{"compound": "Ge", "system": "substitutional Li, 6.25% Li substitution", "method": "BLYP", "calculated energy gap between occupied and unoccupied states [eV]": 0.000}
{"compound": "Mo₃TiC₂N₂", "space_group": "P6̄m2", "system": "neutral missing Mo atom (next to 3 C and 3 N), 32-site supercell, all Δμ = 0 relative to the elemental phases", "method": "PET-OMat-S (machine-learned potential)", "energy of formation [eV]": 2.69}
{"compound": "(100)-oriented NiCo₂TiSi₂ surface", "space_group": "Pmn2₁", "system": "5.4 Å thick layer", "method": "HSE", "calculated energy gap [eV]": 0.00}
{"compound": "(100)-oriented IrSrBN surface", "space_group": "P4/nmm", "system": "9.4 Å thick layer", "method": "MACE-MPA-0 (machine-learned potential)", "surface energy γ [J/m²]": 1.45}
{"compound": "RhCrTi₂", "space_group": "P4/mmm", "method": "GGA-PBEsol", "E_f [eV atom⁻¹]": -0.48}
{"compound": "Ca₂SiS₄", "space_group": "Fddd", "method": "r²SCAN", "calculated energy gap [eV]": 3.02}
{"compound": "(100)-oriented Au₂RbPSe₄ surface", "space_group": "I222", "system": "12.8 Å thick layer", "method": "HSE", "surface energy γ [J/m²]": 0.19}
{"compound": "(110)-oriented Ni₃Sr₂ surface", "space_group": "Cmce", "system": "6.7 Å thick layer", "method": "r²SCAN", "⟨dNN⟩ [Å]": 2.533, "film thickness (nucleus to nucleus) [Å]": 6.412, "minimum atomic pair distance r_min [Å]": 2.291}
{"compound": "(100)-oriented NbLi₃O₄ surface", "space_group": "I4/mmm", "system": "6.1 Å thick layer", "method": "HSE", "⟨dNN⟩ [Å]": 1.945, "film thickness (nucleus to nucleus) [Å]": 5.192, "minimum atomic pair distance r_min [Å]": 1.831}
{"compound": "RhSrO₆I", "space_group": "P312", "method": "GGA-PBEsol", "calculated energy gap [eV]": 1.26}
{"compound": "TiVMoPt", "space_group": "F-43m", "system": "(110) surface, 8.7 Å film", "method": "r²SCAN", "work function Φ [eV]": 4.69}
{"compound": "Al₇ZnBa₂", "space_group": "P4̄m2", "system": "neutral missing Ba atom, 40-atom simulation cell", "method": "GGA-PBEsol", "density of states N(E) averaged over approximately EF ± 0.4 eV [states/eV per atom]": 0.349}